Simulation summary

Pmc2₁ MgZnO$_{2}$ with an Sn-for-Mg substitution level of 3.12% (6.6×10²⁰ cm⁻³), ordered alloy, periodic array of neutral dopants, at the undoped r2SCAN lattice, no spin-orbit coupling by LAK on r2SCAN geometries (remark: not checked against measurements) => relative conduction band velocity at E$_{F}$ assuming one electron per dopant (doped over undoped, with the dopant-array band-folding correction) 0.91, spectral weight of the unfolded conduction band at the level corresponding to one electron per dopant 84 %, Sn contribution to the conduction band at the energy reached by filling it with one electron per dopant 3.2 %, replaced-atom character of the undoped conduction band at the energy corresponding to a filling of one electron per dopant 0.3 %